compound	space group	theory	remark	result
C1 Fe1 Mg1 Ni2	P4/mmm	PET-OMat-S (machine-learned potential)	-	lowest zone-center optical phonon frequency (negative if imaginary) 140.3 cm^-1
InAlAsBi	Pmmn	DFT (PBEsol)	without LO-TO splitting	top zone-centre optical mode 258 cm^-1